DFT results

the study of adsorption in BEEF-vdW (on RPBE's structures) run on Pt6GaO8 (platinum gallium oxide) (Fm-3m), (111) facet, slab: large finished: σ(E_ads) of OH from the BEEF-vdW ensemble = 0.14 eV
the study of adsorption in BEEF-vdW (on RPBE's structures) run on Pt9Te7 (platinum telluride) (R3m), (0001) facet, slab: large finished: σ(E_ads) of OH from the BEEF-vdW ensemble = 0.18 eV, σ(E_ads) of OOH from the BEEF-vdW ensemble = 0.35 eV, BEEF-vdW error estimate for the adsorption energy of OH relative to that of OOH = 0.18 eV